At the r²SCAN+rVV10 level, SeS [C2] shows a hole mass (along b) of 0.57 m_e, a hole mass (at 35° from c) of 1.1 m_e and a hole mass (at 35° from the normal to the bc plane) of 1.7 m_e.
At the r²SCAN+rVV10 level, triclinic C₂₀H₂₄N₄O₆ [P1̄] shows a hole mass (at 19° from [11−1]) of 6.2 m_e and a hole mass (at 34° from the normal to the bc plane) of 17 m_e.
According to r²SCAN+U+rVV10, monoclinic Fe₂PdCl₈ [C2/m] has a hole mass (at 22° from c) of 15 m_e.
At the DFT (r2SCAN) level, Mg2PN3 [Cmc21] shows a hole mass (along c) of 0.84 m_e, a hole mass (along a) of 1.5 m_e and a hole mass (along b) of 1.9 m_e.
According to DFT (r2SCAN), Li4SBr2 [P4122] has a hole mass (in the ab plane) of 14 m_e and a hole mass (along c) of 1.9 m_e.
At the DFT (r2SCAN) level, monoclinic NaPtO(SO₄) [C2/c] shows a hole mass (along c) of 0.55 m_e, a hole mass (along b) of 32 m_e and a hole mass (normal to the bc plane) of 38 m_e.
At the r²SCAN+rVV10 level, tetragonal ordered HgI₀.₅Br₀.₅ [I4mm] shows a hole mass (in the ab plane) of 0.67 m_e and a hole mass (along c) of 2.1 m_e.
According to DFT (r2SCAN), orthorhombic K₂TcN₃ [Cmcm] has a hole mass (along b) of 5.9 m_e and a hole mass (along c) of 6.1 m_e.